Calculated properties

We ran r²SCAN+rVV10 on Cd4ZnTe5 (cadmium zinc telluride) (space group R3m) and found that its volume is 33.3 Å³ per atom.